Simulation summary

DFT-HSE06 run on rhombohedral TaLiO3, interstitial gallium (Ga_{i}) diffusion, charge state +3 finished: migration energy barrier E_m parallel to the (0 0 1) plane = 2.49 eV
RPA+ on HSE06's orbitals run on orthorhombic Si2N2O, interstitial titanium (Ti_{i}) diffusion, charge state +2, unpaired electrons: 2 (remark: this method missed its lab check) finished: activation energy for migration along [0 0 1] = 0.95 eV
RPA+ on HSE06's orbitals run on zinc-blende ZnTe, interstitial manganese (Mn_{i}) diffusion, charge state +1, unpaired electrons: 4 (remark: this method missed its lab check) finished: migration barrier in all three dimensions = 0.48 eV
r2SCAN on a learned potential's paths run on Ti8CN7 in Fm-3m, no. 225, nitrogen diffusion via vacancies, path: the easiest finished: activation barrier for hopping = 4.27 eV
DFT-r2SCAN run on zircon-type HfSiO4, interstitial boron (B_{i}) diffusion, charge state +3 (remark: this method missed its lab check) finished: activation energy for migration along [0 0 1] = 0.54 eV
RPA+ on r2SCAN's orbitals run on zinc-blende GaP, interstitial fluorine (F_{i}) diffusion, charge state -1 (remark: not checked against measurements) finished: migration barrier in all three dimensions = 1.13 eV
r2SCAN+rVV10 on a learned potential's paths run on Sn2Sr5As6 in Pbam, no. 55, strontium diffusion via vacancies, ion charge: 2, path: the easiest finished: activation barrier for hopping = 0.60 eV
DFT-r2SCAN run on wurtzite AlN, interstitial boron (B_{i}) diffusion, charge state -1, unpaired electrons: 2 (remark: If the spin changes on the way, to 0 unpaired electrons, the barrier in r2SCAN could be as low as 0.70 eV; In HSE06 the form with 0 unpaired electrons is 0.08 eV lower, and its own barrier is 0.64 eV; this method missed its lab check) finished: energy barrier for diffusion within the (0 0 1) plane = 1.88 eV
DFT-HSE06 run on Sc2O3 in Ia-3, Al migration by the vacancy mechanism, bixbyite, on Sc's site, paired with a vacancy of Sc, charge -3 finished: energy barrier for three-dimensional migration = 2.13 eV, highest TS energy among impurity hops = 2.06 eV
DFT-r2SCAN run on tetragonal TiSrO3, diffusion of oxygen-site sulfur via oxygen vacancies, charge state +2 finished: energy barrier for three-dimensional migration = 0.97 eV, highest TS energy among impurity hops = 0.73 eV
RPA+ on r2SCAN's orbitals run on corundum Al2O3, interstitial manganese (Mn_{i}) diffusion, charge state +3, unpaired electrons: 2 (remark: If the spin changes on the way, to 4 unpaired electrons, the barrier in r2SCAN could be as low as 2.45 eV; In HSE06 the form with 4 unpaired electrons is 0.11 eV lower, and its own barrier is 2.27 eV; this method missed its lab check) finished: migration barrier in all three dimensions = 4.14 eV
DFT-HSE06 run on SiC in F-43m, N migration by the vacancy mechanism, 3C, on Si's site, paired with a vacancy of Si, charge +1, unpaired electrons: 2 (remark: In r2SCAN a form with the empty site further from the guest, or the host further rearranged, lies up to 0.4 eV below the lowest compact form; In r2SCAN the search met a form with two or more host atoms on other elements' sites, 6.0 eV under the path's top; The r2SCAN search in 128 sites also met a path whose top is at only about 4.5 eV) finished: energy barrier for three-dimensional migration = 5.62 eV, highest TS energy among impurity hops = 5.42 eV
DFT-HSE06 run on polar orthorhombic HfO2, interstitial phosphorus (P_{i}) diffusion, charge state +5 (remark: r2SCAN's value in the smaller cell, where this and the later corrections are taken, differs from the larger cell's by 0.23 eV; this method missed its lab check) finished: activation energy for migration along [0 0 1] = 1.64 eV
DFT-r2SCAN run on zinc-blende BAs, diffusion of boron-site titanium via boron vacancies, charge state -2 (remark: In r2SCAN, at the lowest form, the triplet lies only +0.22 eV from the closed shell before it relaxes, and it has a path only in the smaller cell) finished: energy barrier for three-dimensional migration = 3.69 eV
RPA+ on HSE06's orbitals run on zinc-blende ZnS, interstitial antimony (Sb_{i}) diffusion, charge state -1 (remark: In r2SCAN a form with the displaced host atom further from the guest, or the host further rearranged, lies up to 0.2 eV below the lowest compact form; this method missed its lab check) finished: migration barrier in all three dimensions = 0.46 eV
DFT-r2SCAN run on zinc-blende GaSb, interstitial hydrogen (H_{i}) diffusion, charge state +1 finished: migration barrier in all three dimensions = 0.55 eV